Calculated properties

At the DFT (PBEsol) level, Cs2Al2Se3S (#6) shows a wavenumber of the lowest-lying optical phonon at the Brillouin zone centre (negative if imaginary) of 25.34 cm⁻¹, a photon energy at which the absorption coefficient reaches 10 μm⁻¹ of 3.898 eV, a reflectance (589 nm) of 13.82 %, a RI at 589 nm of 2.183, an optical extinction coefficient at a wavelength of 589 nm of 0.000 and a RI at 193 nm of 1.997.
According to MACE-MPA-0 (machine-learned potential), BaSrLuFeO6 (#216) has a polycrystalline longitudinal sound velocity of 5.531 km s⁻¹, a shear sound speed (polycrystalline) of 3.052 km s⁻¹ and a Debye temperature from elastic constants of 423.0 K.
At the SCAN level, Sc5GaN6 (#12) (+3% biaxial strain in the (001) plane) (remark: doubtful) shows a CBM effective mass of 0.34 m_0.
At the LAK level, SiW2AlC2 (#194) shows an electronic DOS in a window of about ±0.4 eV centered on the Fermi energy of 0.390 states/eV per atom.